According to the Bethe-Salpeter equation (on r2SCAN's bands), CsLa2I5 (space group I4/mcm) has a BSE binding energy of the lowest singlet exciton of 0.243 eV, an energy of the first bright exciton relative to the lowest singlet exciton of 93 meV, a total oscillator strength density of the lowest-lying bright exciton of 0.93 per nm³ and a polarization-maximized oscillator strength of the lowest bright excitonic transition of 1.4 per nm³.

At the r²SCAN level, VCrH₂ (space group C2/m, No. 12) shows an E_f of -0.11 eV atom⁻¹.

According to r²SCAN, rubidium perchlorate (space group I4₁/amd, No. 141) has a computed minimum direct energy gap of 6.43 eV.

According to HSE06, LiBeN (space group P6̄m2, No. 187) has a computed bandgap energy of 2.29 eV.

According to PBE, Ca₃CdPb₂ (space group Cmmm, No. 65) has an E_f of -0.49 eV atom⁻¹.

According to r²SCAN, MgMnSn (space group P4/nmm, No. 129) has a max. atomic moment of 3.88 μ_B, a μ_0M_s of 0.00 T, an abs(P(EF)) of 0.0 % and an energy gain of the FM state over the most stable alternative spin configuration of -34 meV per magnetic atom.

At the DD-r2SCANH with spin-orbit coupling level, CsLa2Br4Cl (space group I4/mcm) shows a computed bandgap energy of 0.84 eV.

According to HSE06, PbLu₂F₈ (space group P1̄, No. 2) has a computed minimum direct energy gap of 6.75 eV, a computed band gap including spin-orbit coupling of 6.23 eV, a D_calc of 8.06 g/cm^3 and a decomposition energy ΔEd (compound minus competing phases) of 70 meV/atom.

According to r²SCAN, YCrFeSi₂ (space group P4/nmm, No. 129) has a max. atomic moment of 2.86 μ_B, a μ_0M_s of 0.00 T, an abs(P(EF)) of 0.0 % and an energy gain of the FM state over the most stable alternative spin configuration of -151 meV per magnetic atom.

According to r2SCAN+D4, 1T-hafnium(IV) selenide has a volume of 25.7 A^3/atom.

According to r²SCAN, LuFe₃B₂ (space group P6/mmm, No. 191) has a max. atomic moment of 1.90 μ_B, a μ_0M_s of 0.83 T, an abs(P(EF)) of 53 % and an energy gain of the FM state over the most stable alternative spin configuration of 2 meV per magnetic atom.

At the r²SCAN level, Cu₂GaBS₄ (space group I4̄, No. 82) shows a volume of 16.2 A^3/atom.

At the r²SCAN level, LaRhSi₂ (space group Cmcm, No. 63) shows an E_f of -0.99 eV atom⁻¹.

At the r²SCAN level, Ta2Co5B2P (space group P4/mbm) shows a volume of 10.7 A^3/atom.

According to HSE06, K₃Cu₂F₇ (space group Immm, No. 71) has a max. atomic moment of 0.82 μ_B and a μ_0M_s of 0.00 T.

At the r²SCAN level, Ba2P7Br (space group P21/m) shows a volume of 26.3 A^3/atom.